First-principles data

When gaseous CuCl(PH3)⁺ (doublet, cation of: chloro(phosphine)copper) is calculated with ωB97X-D3(BJ), the zero-point energy E_ZP is 0.778 eV, the lowest harmonic wavenumber ν̃_min is 32 1/cm and the highest harmonic frequency is 2560 1/cm.